Mg₃BN₃ (P4/mmm) / MS1 (remark: doubtful) / hole eff. mass (directional harmonic avg.): 1.024 m0
TaPb₂AlO₆ (Fm3̄m) / DFT (PBEsol) / hole eff. mass (directional harmonic avg.): 0.429 m0 / polycrystalline shear modulus in the Voigt-Reuss-Hill approximation: 97.32 GPa / VRH-averaged elastic modulus E: 248.9 GPa / Voigt-Reuss-Hill Poisson ratio ν_VRH: 0.279 / polycrystalline longitudinal elastic wave velocity v_l: 5.648 km s⁻¹
HfSnGe2O8 (C2/m) / revTPSS / hole eff. mass (directional harmonic avg.): 1.461 m0
RbAlP (C2/m) / DFT (LDA) / hole eff. mass (directional harmonic avg.): 0.440 m0
AlBN₂ (P3m1) / DFT (r2SCAN) / hole eff. mass (directional harmonic avg.): 0.788 m0 / polycrystalline shear modulus in the Voigt-Reuss-Hill approximation: 146.7 GPa / VRH-averaged elastic modulus E: 370.7 GPa / stiffness matrix element C11: 444.6 GPa / stiffness matrix element C12: 176.6 GPa
Al5PSb4 (R3m) / DFT (LDA) (remark: doubtful: the gap is so narrow that the bands may be inverted) / hole eff. mass (directional harmonic avg.): 0.193 m0
K₄Au₂PBi (Amm2), +2% uniaxial strain along [100], other dimensions held / DFT (r2SCAN) (remark: doubtful) / hole eff. mass (directional harmonic avg.): 1.142 m0
C4H4TlI3N2 (P-1), +1.5% uniaxial strain along [010] / DFT (LDA) (remark: doubtful) / hole eff. mass (directional harmonic avg.): 2.982 m0
C₁₈H₁₆N₂O₄ (P1̄) / rVV10 (remark: doubtful) / hole eff. mass (directional harmonic avg.): 4.456 m0
AlCd₂NS₂ (Cmc2₁) / DFT (r2SCAN) / hole eff. mass (directional harmonic avg.): 0.762 m0
TiCaN₂ (I4̄2d) / DFT (LDA) / hole eff. mass (directional harmonic avg.): 1.010 m0
In2AlGaSe6 (R3m), -0.75% uniaxial strain along [11-20] / r2SCAN+D3(BJ) / hole eff. mass (directional harmonic avg.): 0.707 m0 / E(ε) − E(0): 0.404 meV per atom / uniaxial stress (tension positive): -0.647 GPa
C12H16NiO2S8 (P-1), at 4 GPa / rVV10 (remark: doubtful) / hole eff. mass (directional harmonic avg.): 1.220 m0
FeRuP₄ (P2/m), -1% biaxial strain in the (001) plane / DFT (LDA) (remark: doubtful: the gap is so narrow that the bands may be inverted) / hole eff. mass (directional harmonic avg.): 0.372 m0
C3H9ClSi (P21/m) / r2SCAN+D3(BJ) (remark: doubtful) / hole eff. mass (directional harmonic avg.): 2.035 m0
C₅H₄N₂O₃S₂ (P1̄), -3.6% biaxial strain in the (001) plane / HSE06+D3(BJ) (remark: doubtful) / hole eff. mass (directional harmonic avg.): 1.692 m0
Mg₄SrO₅ (C2/m) / DFT (PBEsol) / hole eff. mass (directional harmonic avg.): 0.905 m0
Ag₃GeF₇ (R3m), on the lattice of Ag3TiF7 / DFT (LDA) (remark: doubtful) / hole eff. mass (directional harmonic avg.): 3.013 m0
ordered LiSrAs₀.₇₅P₀.₂₅ (Pm) / mBJ / hole eff. mass (directional harmonic avg.): 0.438 m0
BaAl2ZrO6 (P4/mmm) / DFT (PBEsol) / hole eff. mass (directional harmonic avg.): 1.871 m0
rosiaite (PbSb₂O₆), -0.75% uniaxial strain along [1-100] / DFT (PBEsol) / hole eff. mass (directional harmonic avg.): 0.669 m0 / E(ε) − E(0): 0.422 meV per atom / uniaxial stress (tension positive): -1.128 GPa
CdCs₂Se₂ (Ibam) / DFT (PBEsol) (remark: doubtful) / hole eff. mass (directional harmonic avg.): 1.395 m0
Be2BO3H (R-3c), -3% biaxial strain in the (0001) plane / DFT (r2SCAN) / hole eff. mass (directional harmonic avg.): 1.460 m0 / E(ε) − E(0): 24.56 meV per atom / direction-averaged in-plane stress σ_ip (positive for tension): -13.84 GPa
MgCdZn4Se6 (P3m1), -0.75% uniaxial strain along [1-100] / MS-PBEl / hole eff. mass (directional harmonic avg.): 0.429 m0